First-principles data

orthorhombic CuFeO6Pb2Sr2 (space group #30); r²SCAN+U; max. atomic-sphere spin moment ms 3.86 Bohr magnetons; energy of the lowest competing magnetic order relative to the lowest altermagnetic order -2.7 meV per magnetic atom